Simulation summary

compound  symmetry  method  bulk modulus [GPa]
Pd₃Se₄  Fd3̄m, #227  HSE12s  98
Na₂BrI  P4/mmm, #123  PBEsol+D3  22
La2SbS  Imma  MACE-MPA-0 (machine-learned potential)  61
Ba₂BiBr  R3̄m, #166  PET-OMAD-S (machine-learned potential)  22